Calculated properties

P on O's site in monoclinic HfO2 (P21/c) (on the O site with 3 Hf neighbours at a mean 2.08 Å, net spin 1 μB at charge +6 and 0 μB at charge +5, in a metastable form at charge +5) was studied in r2SCAN (remark: it has rearranged away from the named sites; one charge is never the lowest (negative U); an unsure charge correction; one vibration describes it poorly; the host also self-traps holes; such barriers missed their lab check, and real ones can be far lower), where its classical capture barrier from the configuration-coordinate curves (hole capture at charge +5) equals 0.41 eV.